Simulation summary

compound & system & functional & remark & calculated E$_{LUMO}$ − E$_{HOMO}$ at Γ for the starting cell without the molecule [eV] \\
\hline
a-InGaZnO$_4$ & reaction Zn-O + HBr → Zn-Br + H-O of one molecule with one Zn-O bond, single 2.05 Å bond chosen for low E$_{TS}$, 4 O around the attacked Zn, 2 Ga and 2 Zn around the leaving O, whose other bonds make 99°, 113° and 126° with this one & PBE0-D3(BJ) on r2SCAN+rVV10 geometries & a learned potential made the glass & 3.34 \\